First-principles data

amorphous InGaZnO4 with a low mass density of 5.53 g cm⁻³, O atom (bonded to 2 In and 2 Ga; 3.66 Å from the defect) at an O vacancy (charge +2; the missing O was bonded to 2 In and 1 Zn; nearest metals In at 2.2 Å, In at 2.4 Å, Zn at 2.6 Å, Zn at 3.7 Å and Zn at 3.7 Å) by r²SCAN (remark: such values missed their lab check; a learned potential made the glass) → ¹⁷O C_Q 1.66 MHz, electric field gradient asymmetry parameter 0.20
a-InGaZnO (In:Ga:Zn = 10:1:1), O atom (bonded to 4 In; 3.53 Å from the defect) at an O vacancy (charge 0; the missing O was bonded to 3 In; nearest metals In at 1.7 Å, In at 2.1 Å, In at 2.1 Å, In at 3.1 Å and In at 3.6 Å) by r²SCAN (remark: such values missed their lab check; a learned potential made the glass) → ¹⁷O C_Q 2.85 MHz, electric field gradient asymmetry parameter 0.35
amorphous indium gallium oxide with an atomic In:Ga ratio of 3:1, O atom (bonded to 1 In and 2 Ga at 1.84 to 2.08 Å), pristine, quenched model 2 by r²SCAN (remark: such values missed their lab check; a learned potential made the glass) → ¹⁷O C_Q 5.62 MHz, electric field gradient asymmetry parameter 0.10